MgO (magnesium oxide), titanium atom occupying a magnesium lattice site adjacent to the magnesium vacancy (Ti<sub>Mg</sub>–V<sub>Mg</sub>), charge -1, spin 1/2, about Cs symmetry, nucleus: Ti with 6 O at 1.95 to 2.17 Å, part of the defect and with the most spin
functional: PBEsol on HSE06 geometries
remark: transition-metal guests' couplings missed their lab check; much of the isotropic part may be the PAW potential's error; the orbital term is left out, and may be large
isotropic ⁴⁷Ti hyperfine coupling a: 35.1 MHz

rutile TiO<sub>2</sub> (space group #136), technetium atom occupying a titanium lattice site (Tc<sub>Ti</sub>), charge +1, spin 1, about C2 symmetry, nucleus: Ti with 6 O at 1.91 to 2.07 Å, 3.63 Å from the atom with the most spin, mean of 2 alike
functional: HSE06
remark: hardly checked against measurements for such a metal
isotropic ⁴⁷Ti hyperfine coupling a: -1.68 MHz
axial ⁴⁷Ti hyperfine coupling b (A∥ = a + 2b): -0.28 MHz

antiferrodistortive TiSrO<sub>3</sub>, molybdenum atom occupying a titanium lattice site (Mo<sub>Ti</sub>), charge 0, spin 1, about C4h symmetry, nucleus: Ti with 6 O at 1.93 to 2.00 Å, 3.93 Å from the atom with the most spin, mean of 4 alike
functional: DD-PBE0 on HSE06 geometries
remark: hardly checked against measurements for such a metal; much of the isotropic part may be the PAW potential's error; some of the distortion may be the host's own; the orbital term is left out, and may be large
isotropic ⁴⁷Ti hyperfine coupling a: 1.20 MHz

HfZrO4 (space group Pc), Sr on Hf's site next to Ti on Hf's site, polar orthorhombic phase, Hf and Zr in alternate (001) planes, charge -1, spin 1/2, about C1 symmetry, nucleus: Ti with 6 O at 1.77 to 2.22 Å, part of the defect, 3.87 Å from the atom with the most spin
functional: HSE06
remark: transition-metal guests' couplings missed their lab check; this charge is never the stable one
isotropic ⁴⁷Ti hyperfine coupling a: 0.01 MHz
axial ⁴⁷Ti hyperfine coupling b (A∥ = a + 2b): -0.05 MHz

HfO2 (space group Pca21), Ti on Hf's site, charge -2, spin 1, about C1 symmetry, nucleus: Ti with 7 O at 2.15 to 2.40 Å, part of the defect and with the most spin
functional: DD-PBE0 on HSE06 geometries
remark: transition-metal guests' couplings missed their lab check; much of the isotropic part may be the PAW potential's error; the electron may be partly the host's own; the orbital term is left out, and may be large
isotropic ⁴⁷Ti hyperfine coupling a: 40.5 MHz